Computed values

hybrid DFT (HSE06) gives Cs2KRbTe6 [Cm, monoclinic] a cell length a of 11.79 Å, a unit-cell parameter b of 8.720 Å, a unit-cell parameter c of 8.576 Å, a mass density of 4.354 g/cm³, an average nearest-neighbor distance of 3.173 Å and a β (conventional cell) of 90.05 deg.
DFT (r2SCAN) predicts that an Au-for-Pt substitution in Mg2PtPd [Cmmm, orthorhombic] (12.5% Au) has a cell length a of 6.055 Å, a unit-cell parameter b of 6.884 Å, a unit-cell parameter c of 3.004 Å, a ⟨d_NN⟩ (dopant site, 12-fold coordination) of 2.857 Å and a volumetric strain based on volume per atom of 0.773 %.
DFT-PBEsol predicts that MnRh3Al4 [P4/mmm, tetragonal] has a cell length a of 2.947 Å, a unit-cell parameter c of 11.91 Å, a mass density of 7.574 g/cm³, an average nearest-neighbor distance of 2.550 Å and a mean Rh–neighbor distance (8 nearest neighbors) of 2.570 Å.
DFT-PBEsol predicts that MgMnRh2 [P4/mmm, tetragonal] has a cell length a of 4.280 Å and a unit-cell parameter c of 2.993 Å.
DFT (r2SCAN) predicts that In8BiAs9 [R3m] (far pair) has a cell length a of 13.10 Å, a unit-cell parameter c of 21.38 Å and a shortest Bi–Bi distance of 7.016 Å.
DFT (r2SCAN) gives S substituting for Br (site 1 of 3) in KTl4Br5 [Immm] (1 in 15) a cell length a of 4.645 Å, a unit-cell parameter b of 6.607 Å, a unit-cell parameter c of 23.47 Å, a ⟨d_NN⟩ (dopant site, 6-fold coordination) of 3.054 Å and a volumetric strain based on volume per atom of -2.808 %.
DFT (r2SCAN) gives Pb substituting for Al in Fe6GaAl [P4/mmm] (1 in 4) a cell length a of 3.672 Å, a unit-cell parameter c of 7.362 Å, a ⟨d_NN⟩ (dopant site, 12-fold coordination) of 2.680 Å and a volumetric strain based on volume per atom of 2.733 %.
DFT (r2SCAN) predicts that a Mo-for-Ta substitution (site 2 of 2) in Ta3Ti2VC6 [P-1, triclinic] (1 in 6) has a cell length a of 3.093 Å, a unit-cell parameter b of 5.340 Å, a unit-cell parameter c of 8.141 Å, a ⟨d_NN⟩ (dopant site, 6-fold coordination) of 2.194 Å and a volumetric strain based on volume per atom of -0.730 %.
DFT (r2SCAN) predicts that Mg3TiRh4 [P4/mmm] has a cell length a of 4.339 Å and a unit-cell parameter c of 6.201 Å.
r²SCAN+rVV10 predicts that a Br-for-Se substitution (site 5 of 5) in Sn4Ge4SSe7 [Pm, monoclinic] (1 in 14) has a cell length a of 4.527 Å, a unit-cell parameter b of 7.843 Å, a unit-cell parameter c of 11.22 Å, a ⟨d_NN⟩ (dopant site, 3-fold coordination) of 2.959 Å and a volumetric strain based on volume per atom of -0.479 %.
DFT (r2SCAN) gives Co substituting for Zn in SrAu2ZnSn [I-4m2] (1 in 5) a cell length a of 4.412 Å, a unit-cell parameter c of 11.83 Å, a ⟨d_NN⟩ (dopant site, 4-fold coordination) of 2.815 Å and a volumetric strain based on volume per atom of -0.712 %.
DFT (r2SCAN) gives a Ti-for-Hf substitution in Hf4AlP [P4/mcc, tetragonal] (1 in 16) a cell length a of 6.520 Å, a unit-cell parameter c of 5.267 Å, a ⟨d_NN⟩ (dopant site, 5-fold coordination) of 2.764 Å and a volumetric strain based on volume per atom of -0.928 %.
DFT (r2SCAN) gives PdNiSb4 [P21/c] a cell length a of 6.404 Å, a unit-cell parameter b of 6.399 Å, a unit-cell parameter c of 6.394 Å, a mass density of 8.266 g/cm³, an average nearest-neighbor distance of 2.600 Å and a β (conventional cell) of 90.43 deg.
DFT (r2SCAN) predicts that Ta substituting for Pt in Pt2B [P63/mmc] (1 in 16) has a cell length a of 2.973 Å, a unit-cell parameter c of 10.17 Å, a ⟨d_NN⟩ (dopant site, 3-fold coordination) of 2.479 Å and a volumetric strain based on volume per atom of 1.425 %.
DFT (r2SCAN) gives Ca2MgNi2 [P4/mbm, tetragonal] a cell length a of 7.111 Å and a unit-cell parameter c of 4.185 Å.
DFT (r2SCAN) predicts that MgSc6Cu5 [Cmmm] has a cell length a of 4.641 Å, a unit-cell parameter b of 13.97 Å and a unit-cell parameter c of 6.594 Å.
DFT-PBEsol predicts that a Pt-for-Ni substitution (site 2 of 3) in MnFe5Ni6 [P4/mmm, tetragonal] (16.7% Pt) has a cell length a of 2.529 Å, a unit-cell parameter c of 21.13 Å, a ⟨d_NN⟩ (dopant site, 12-fold coordination) of 2.607 Å and a volumetric strain based on volume per atom of 5.156 %.
r²SCAN+D3(BJ) gives Br substituting for Te (site 4 of 4) in Ga8Te4SeS3 [Pm] (1 in 8) a cell length a of 6.678 Å, a unit-cell parameter b of 3.858 Å, a unit-cell parameter c of 16.38 Å and a volumetric strain based on volume per atom of -0.458 %.
DFT (r2SCAN) predicts that Sc3RhCo2Ge3 [Amm2, orthorhombic] has a cell length a of 3.812 Å, a unit-cell parameter b of 11.13 Å, a unit-cell parameter c of 6.572 Å, a mass density of 6.828 g/cm³, an average nearest-neighbor distance of 2.536 Å and a minimum atomic pair distance r_min of 2.412 Å.
DFT (r2SCAN) gives Ta3WMo8 [Immm] a cell length a of 4.506 Å, a unit-cell parameter b of 9.011 Å, a unit-cell parameter c of 9.591 Å, a mass density of 12.74 g/cm³, an average nearest-neighbor distance of 2.734 Å and a minimum atomic pair distance r_min of 2.708 Å.
DFT (r2SCAN) predicts that a Cu-for-Ni substitution in V7Ni [I4/mmm, tetragonal] (1 in 4) has a cell length a of 4.166 Å, a unit-cell parameter c of 11.86 Å, a ⟨d_NN⟩ (dopant site, 8-fold coordination) of 2.582 Å and a volumetric strain based on volume per atom of 0.435 %.
DFT (r2SCAN) gives diamond cubic silicon [Fd-3m, cubic] a cell length a of 5.440 Å. Experiment gives Si (Fd-3m) a = 5.431 Å (face-centred cubic).
DFT (r2SCAN) predicts that Ga substituting for Al in Zr5AlPb2 [C2/c] (1 in 4) has a cell length a of 12.61 Å, a unit-cell parameter b of 11.31 Å, a unit-cell parameter c of 5.574 Å, a ⟨d_NN⟩ (dopant site, 10-fold coordination) of 2.878 Å and a volumetric strain based on volume per atom of -0.295 %.
DFT (r2SCAN) gives a Pb-for-Zr substitution in barium zirconate [I4/mcm, tetragonal] (1 in 8) a cell length a of 5.953 Å, a unit-cell parameter c of 8.437 Å, a ⟨d_NN⟩ (dopant site, 6-fold coordination) of 2.153 Å and a volumetric strain based on volume per atom of 0.542 %.
r²SCAN+D3(BJ) predicts that Hf3S2Te4 [P3m1, trigonal] has a cell length a of 3.853 Å and a unit-cell parameter c of 19.53 Å.
hybrid DFT (HSE06) gives an Y-for-Sc substitution (site 2 of 2) in C-type scandium oxide (1 in 16) a cell length a of 9.874 Å, a ⟨d_NN⟩ (dopant site, 6-fold coordination) of 2.225 Å and a volumetric strain based on volume per atom of 1.515 %.
r²SCAN+rVV10 gives a Sb-for-Te substitution (site 3 of 3) in ZrMoSeTe3 [P3m1, trigonal] (1 in 12) a cell length a of 3.629 Å, a unit-cell parameter c of 14.05 Å, a ⟨d_NN⟩ (dopant site, 3-fold coordination) of 3.072 Å and a volumetric strain based on volume per atom of -1.081 %.
DFT (r2SCAN) predicts that Se substituting for Te in Pt2Bi3Te [P-3] (1 in 6) has a cell length a of 8.095 Å, a unit-cell parameter c of 5.674 Å, a ⟨d_NN⟩ (dopant site, 3-fold coordination) of 2.522 Å and a volumetric strain based on volume per atom of -0.788 %.
DFT (r2SCAN) predicts that a La-for-Ba substitution in barium hexaboride [Pm-3m, cubic] (1 in 8) has a cell length a of 4.250 Å, a ⟨d_NN⟩ (dopant site, 24-fold coordination) of 3.112 Å and a volumetric strain based on volume per atom of -1.235 %.
r²SCAN+rVV10 gives an Y-for-Pb substitution in tetragonal lead(II) oxide (1 in 16) a cell length a of 3.991 Å, a unit-cell parameter c of 4.976 Å, a ⟨d_NN⟩ (dopant site, 4-fold coordination) of 2.186 Å and a volumetric strain based on volume per atom of -0.073 %.
hybrid DFT (HSE06) predicts that a Sb-for-P substitution (site 3 of 3) in Al7P3As4 [Cm, monoclinic] (16.7% Sb) has a cell length a of 13.21 Å, a unit-cell parameter b of 3.985 Å, a unit-cell parameter c of 11.95 Å, a ⟨d_NN⟩ (dopant site, 4-fold coordination) of 2.599 Å and a volumetric strain based on volume per atom of 2.630 %.
DFT (r2SCAN) gives an Ag-for-Pd substitution (8-fold site) in Mg3Pd4Al2 [P-3m1, trigonal] (1 in 16) a cell length a of 4.382 Å, a unit-cell parameter c of 8.388 Å, a ⟨d_NN⟩ (dopant site, 8-fold coordination) of 2.718 Å and a volumetric strain based on volume per atom of 0.708 %.